Simulation summary

Crystal  Space group  Functional  Result
Gd$_{3}$ScO$_{6}$  Cmc2$_{1}$  r²SCAN and HSE06  elastic constant C$_{11}$ 229 GPa; elastic constant C$_{12}$ 92.7 GPa; elastic constant C$_{13}$ 83.4 GPa; elastic constant C$_{22}$ 251 GPa; elastic constant C$_{23}$ 69.0 GPa; elastic constant C$_{33}$ 310 GPa
BaFe$_{2}$O$_{4}$  Cmc2$_{1}$  r²SCAN+U and HSE06  elastic constant C$_{11}$ 101 GPa; elastic constant C$_{12}$ 50.9 GPa; elastic constant C$_{13}$ 38.6 GPa; elastic constant C$_{22}$ 140 GPa; elastic constant C$_{23}$ 70.3 GPa; elastic constant C$_{33}$ 119 GPa
C$_{24}$H$_{20}$BCs  I$\bar{4}$2m  r²SCAN+rVV10 and r²SCAN  elastic constant C$_{11}$ 13.0 GPa; elastic constant C$_{12}$ 7.2 GPa; elastic constant C$_{13}$ 4.7 GPa; elastic constant C$_{33}$ 21.5 GPa; elastic constant C$_{44}$ 2.2 GPa; elastic constant C$_{66}$ 8.8 GPa
MoOF$_{3}$  Cm  r²SCAN+U+rVV10 and HSE06  elastic constant C$_{44}$ 27.5 GPa; elastic constant C$_{55}$ 113 GPa; elastic constant C$_{66}$ 27.0 GPa; elastic constant C$_{15}$ 28.2 GPa; elastic constant C$_{25}$ -0.6 GPa; elastic constant C$_{35}$ 29.8 GPa